- (001)-oriented silicon (2×1 surface, bare apart from the active site), band of the Si-Si stretch of Si bonded to two Si (mixed with the motion of the slab's own bonds; one mode per cell) at the reacting site after the step SiH2* → Si* + H2(g) (bridging the two atoms of one dimer (Si and Si)), computational cell 2.4 nm² in area: rev-vdW-DF2 (remark: the product may have lower forms) average bond length for the stretching mode 2.314 Å
- α-quartz SiO2(0001) with 9.7 geminal silanols per nm², band of the Si-O stretch of OH bonded to Si (mixed with the motion of the slab's own bonds; the lower in wavenumber of 2 such; one mode per cell), computational cell 1.4 nm² in area: GGA-PBEsol average bond length for the stretching mode 1.649 Å